Computed values

crystal	system	functional	remark	C_Q(⁷¹Ga) [MHz]
amorphous InGaZnO4 (cooled at 270 K/ps)	Ga atom (bonded to 5 O; 3.55 Å from the defect) at an O vacancy holding two H (charge +2; as one H on metal and a hydroxyl; the missing O was bonded to 2 In and 1 Ga; nearest metals Ga at 1.8 Å, In at 2.4 Å, Zn at 2.9 Å, In at 3.0 Å and In at 3.7 Å)	HSE06 on r2SCAN geometries	such values missed their lab check; a learned potential made the glass	7.4